Compound	Symmetry	Case	Method	Result
C4 S6	P2_1/c	-	r2SCAN+D3(BJ)	hole effective mass (harmonic mean over directions) 1.887 mₑ
TaCrW2C3	R3m	at 6 GPa	GGA-PBEsol	mean atomic volume 10.6 A^3/atom
Pt2 Ru3 Sc6	Immm	-	r2SCAN+SOC	mean density of states in a window of roughly ±0.4 eV centred on EF 0.464 states/eV per atom
C2H3N	P2_1/c	under an applied pressure of 6 GPa	vdW-DF2	CBM effective mass 1.54 mₑ